First-principles data

crystal  space group  case  theory  remark  result
HgZnTe2  Pna21  (010) surface, 8.9 Å film  DFT (r2SCAN)  -  electron affinity (EA) 3.74 eV
Pb₃CdSn₂Te₆  Pm  V_{Te}× center (next to 2 Cd, 2 Pb and 2 Sn), 24-atom simulation cell, with respect to the elemental phases  hybrid DFT (HSE06)  doubtful: it includes the strain energy of another functional's geometry  formation energy E_f 2.08 eV